Simulation summary

With r2SCAN meta-GGA, we obtain for Pt4Pd3NiSi8 in #6 (+1% biaxial strain in the (001) plane) (remark: doubtful) an E_strained − E_unstrained of 2.694 meV/atom.
Calculations on Heusler MnRu2Si in Fm-3m with GGA-PBEsol yield an E_f of -0.47 eV per atom.
Calculations on In2GaAl2P5 in Cm with HSE06@PBE yield a calculated minimum direct band gap of 2.241 eV.
With GGA-PBE, we obtain for Ni2GeSi in #31 (+2% uniaxial strain along [100]) a maximum distance from Ge to its first-shell neighbors of 2.795 Å and an average transverse strain of -0.752 %.
Calculations on NaWO3 in #221 with GGA-PBEsol yield an a-axis lattice constant of 3.872 Å, a mass per unit volume of 7.290 g cm⁻³ and an average nearest-neighbour interatomic distance of 2.096 Å. In the lab, it shows a = 3.862 Å (perovskite).
Calculations on monoclinic HfO2 in P21/c (at 3 GPa) with HSE06@PBE yield a calculated electronic band gap of 5.97 eV. As measured, HfO2 (monoclinic, P21/c) at ambient pressure has a band gap of 6.0 eV (approximate).
Calculations on Mn2FePtNi4 in Pmm2 (+1.5% biaxial strain in the (010) plane) with r2SCAN meta-GGA yield an average DOS within approximately ±0.2 eV of the Fermi level of 0.605 states/eV per atom, a spin polarisation near the Fermi level of -42.10 % and a highest spin magnetic moment among all atomic sites of 3.665 Bohr magnetons.
Calculations on PtNi3Al4 in #6 with MACE-MPA-0 (machine-learned potential) (remark: without LO-TO splitting) yield a highest optical phonon frequency at Γ of 363 cm^-1.
Calculations on Cs2PbSnBr6 in #225 (+0.8% uniaxial strain along [001]) with HSE06@PBE yield a calculated minimum direct band gap of 1.487 eV.
Calculations on NbTi3Si4 in #47 with GGA-PBEsol yield a volume of 14.5 Å³/atom.
Calculations on PdNiAuZn in #216 with GGA-PBEsol yield a volume of 13.7 Å³/atom.
With GGA-PBE, we obtain for BaCaAl7Ga in P2 (-2% biaxial strain in the (010) plane) a volume of 22.1 Å³/atom.